Simulation summary

Au on Al's site in alpha-Al2O3 (R-3c) (net spin 1 μB at charge +1 and 2 μB at charge 0) was studied in DD-r2SCAN (remark: such values missed their lab check), where its emission bandwidth at 0 K for electron capture by a center of charge +1 equals 0.80 eV and its photoluminescence linewidth at 0 K for recombination of a valence-band hole with the defect in charge state 0 equals 0.70 eV.
The Bi_Si-N_i complex in silicon (net spin 1 μB at charge +1 and 0 μB at charge 0) was studied in HSE06 (remark: such values missed their lab check), where its emission bandwidth at 0 K for electron capture by a center of charge +1 equals 0.14 eV.
Within r2SCAN, the Sn_Hf-Ta_Hf complex in monoclinic hafnium oxide (P2_1/c) (net spin 1 μB at charge 0 and 0 μB at charge -1) (remark: one charge is never the lowest (negative U); the host also self-traps holes; such values missed their lab check) is found to have a photoluminescence linewidth at 0 K for recombination of a valence-band hole with the defect in charge state -1 of 0.55 eV.
The Ir_Si defect in beta-silicon carbide (net spin 0 μB at charge +1 and 1 μB at charge 0) was studied in HSE06 (remark: such values missed their lab check), where its photoluminescence linewidth at 0 K for recombination of a valence-band hole with the defect in charge state 0 equals 0.36 eV.